formula & space group & theory & remark & energy of mixing from WMo and WRu in the Amm2 structure [meV/atom] \\
\hline
RuMo$_2$W$_3$ & No. 38 & PBE & doubtful: it includes the strain energy of another functional's geometry & 86.56 \\